Calculated properties

cobalt ditelluride (CoTe2) in P-3m1, #164
functional: r2SCAN+rVV10
elastic modulus c11: 132 GPa
elastic modulus c12: 52.4 GPa
elastic modulus c13: 30.6 GPa
elastic modulus c33: 53.9 GPa
elastic modulus c44: 16.6 GPa
elastic modulus c14: -8.4 GPa

La2Au4AlGe3 in P-4m2, #115
functional: r²SCAN
elastic modulus c11: 155 GPa
elastic modulus c12: 58.7 GPa
elastic modulus c13: 87.5 GPa
elastic modulus c33: 136 GPa
elastic modulus c44: 50.4 GPa
elastic modulus c66: 37.0 GPa

CuIn4SbS8 in R3m
functional: r²SCAN
elastic modulus c11: 113 GPa
elastic modulus c12: 54.8 GPa
elastic modulus c13: 49.6 GPa
elastic modulus c33: 108 GPa
elastic modulus c44: 22.3 GPa
elastic modulus c14: 9.8 GPa

VMoNi4 in C2/m, #12
functional: r²SCAN
elastic modulus c11: 397 GPa
elastic modulus c12: 199 GPa
elastic modulus c13: 143 GPa
elastic modulus c22: 334 GPa
elastic modulus c23: 215 GPa
elastic modulus c33: 365 GPa

V3Ru4Si in R-3m, #166
functional: r²SCAN
elastic modulus c11: 432 GPa
elastic modulus c12: 187 GPa
elastic modulus c13: 177 GPa
elastic modulus c33: 449 GPa
elastic modulus c44: 119 GPa
elastic modulus c14: -10.0 GPa

KTaSiS5 in P-1
functional: r²SCAN
elastic modulus c44: 19.5 GPa
elastic modulus c55: 12.3 GPa
elastic modulus c66: 6.9 GPa
elastic modulus c14: -3.5 GPa
elastic modulus c15: 1.7 GPa
elastic modulus c16: -0.1 GPa

La14ZnIn in P4/mmm
functional: r²SCAN
elastic modulus c11: 54.4 GPa
elastic modulus c12: 3.2 GPa
elastic modulus c13: 20.8 GPa
elastic modulus c33: 47.4 GPa
elastic modulus c44: 23.6 GPa
elastic modulus c66: 12.0 GPa

Sb2Se3 in C2/m
functional: r2SCAN+rVV10
elastic modulus c11: 42.6 GPa
elastic modulus c12: 10.2 GPa
elastic modulus c13: 16.1 GPa
elastic modulus c22: 87.0 GPa
elastic modulus c23: 23.9 GPa
elastic modulus c33: 41.9 GPa

RbTaSiS5 in P-1, #2
functional: r2SCAN+rVV10
elastic modulus c11: 93.7 GPa
elastic modulus c12: 5.3 GPa
elastic modulus c13: 15.8 GPa
elastic modulus c22: 32.3 GPa
elastic modulus c23: 21.1 GPa
elastic modulus c33: 60.7 GPa

Sr2RhAu in P21/m, #11
functional: r²SCAN
elastic modulus c44: 24.0 GPa
elastic modulus c55: 20.3 GPa
elastic modulus c66: 26.5 GPa
elastic modulus c15: 1.4 GPa
elastic modulus c25: -3.9 GPa
elastic modulus c35: -3.7 GPa

AgIn4Sn4 in I-42m, #121
functional: r²SCAN
elastic modulus c11: 60.0 GPa
elastic modulus c12: 52.7 GPa
elastic modulus c13: 38.1 GPa
elastic modulus c33: 76.0 GPa
elastic modulus c44: 7.6 GPa
elastic modulus c66: 12.3 GPa

CaTi2TeO8 in C2/m, #12
functional: r²SCAN
elastic modulus c11: 115 GPa
elastic modulus c12: 53.8 GPa
elastic modulus c13: 5.0 GPa
elastic modulus c22: 352 GPa
elastic modulus c23: 149 GPa
elastic modulus c33: 275 GPa

Au4SnSb3 in Imm2
functional: r²SCAN
elastic modulus c11: 115 GPa
elastic modulus c12: 67.4 GPa
elastic modulus c13: 81.7 GPa
elastic modulus c22: 157 GPa
elastic modulus c23: 67.5 GPa
elastic modulus c33: 117 GPa

Ca5MgZn4 in P4/mmm, #123
functional: r²SCAN
elastic modulus c11: 54.8 GPa
elastic modulus c12: 22.4 GPa
elastic modulus c13: 25.4 GPa
elastic modulus c33: 47.9 GPa
elastic modulus c44: 33.5 GPa
elastic modulus c66: 28.5 GPa

Cs3AlGe2O7 in C2/c, #15
functional: r²SCAN
elastic modulus c44: 9.6 GPa
elastic modulus c55: 23.1 GPa
elastic modulus c66: 7.2 GPa
elastic modulus c15: 2.3 GPa
elastic modulus c25: 4.8 GPa
elastic modulus c35: -3.6 GPa

Sc2PtGa in P21/m, #11
functional: r²SCAN
elastic modulus c46: -0.4 GPa